DFT results

Compound; System; Method; Remark; ²⁹Si isotropic hyperfine coupling constant [MHz]; Silicon-29 dipolar hyperfine coupling constant (A∥ − A_iso)/2 [MHz]
4H-silicon carbide; substitutional Cl impurity at the C site complexed with Si on the C site, 4H polytype, charge +2, spin 1/2, on the hexagonal site of C and the quasi-cubic site of C, about Cs symmetry, nucleus: Si with 4 Si at 2.13 to 2.17 Å, part of the defect, 3.41 Å from the atom with the most spin; DD-PBE0 on HSE06 geometries; the isotropic part lacks core polarization; 1.05; -0.16